| compound | symmetry | method | result |
|---|---|---|---|
| Ca2SnIrO6 | P21/c | DFT (r2SCAN) | Neel temperature 37 K; mean field temperature 45 K; Curie Weiss temperature -17 K; magnon bandwidth 29 meV; fastest magnon speed 12 km/s |
| Na₄LiFeF₈ | Cmmm, orthorhombic | r2SCAN+U | nearest neighbours (Li–F) 1.91 Å; nearest neighbours (Fe–F) 1.94 Å; nearest neighbours (Na–F) 2.25 Å |
| RbNaAu₂Se₂ | Amm2, orthorhombic | r2SCAN+rVV10 | electrons per atom (filled shells, Rb 4p) 6.0; band centre from the valence band top (filled shells, Rb 4p) -10.78 eV; electrons per atom (filled shells, Au 5d) 9.6; band centre from the valence band top (filled shells, Au 5d) -3.41 eV; electrons per atom (filled shells, Se 4p) 4.9; band centre from the valence band top (filled shells, Se 4p) -2.38 eV |
| Sc3Ni2Ga3 | P-62m | DFT (r2SCAN) | states at the Fermi level 0.61 per eV per atom |
| Sr4SiP4 | P42/nmc | r2SCAN+rVV10 | electron density of states mass 1.1 m_e; effective density of conduction states at 300 K 3e+19 per cm³; distance to the next conduction band 0.41 eV; hole mass 1.2 m_e; hole density of states mass 2.8 m_e; effective density of valence states at 300 K 1.2e+20 per cm³ |
| Sn₃Bi₂As₆ | R3m, rhombohedral | r2SCAN+rVV10 | volume 24.9 Å³/atom |
| Tl3Nd2DyTe6 | C2/m | r2SCAN+rVV10 | mean electron effective mass 0.60 m_e |
| Ti₁₂TaSn₃ | Pmmm, orthorhombic | DFT (r2SCAN) | shear modulus 54.4 GPa; Young's modulus 141 GPa; Poisson ratio 0.30; density 6.42 g/cm³; hydrostatic bulk modulus 116 GPa; universal anisotropy index 0.14 |
| CaRhSi₄ | C2/m, monoclinic | DFT (r2SCAN) | mean interband ε2 from 800 to 2500 nm 20 |
| Rb₃Li₂VF₉ | C2/m, monoclinic | hybrid DFT (HSE06) | theoretical band gap 3.35 eV |
| Gd6Zn23 | Fm-3m | DFT (r2SCAN) | field gradient Vzz (Gd) 16.1 ×10²¹ V/m²; field gradient's asymmetry (Gd) 0.03; quadrupole coupling size (Gd) 496 MHz; highest NQR line (Gd) 248 MHz |
| Mg₂NbB₆ | P6/mmm, hexagonal | DFT (r2SCAN) | colour CIELAB (L*) 71; colour CIELAB (a*) 0.00; colour CIELAB (b*) 1; colour CIELAB (C*) 1 |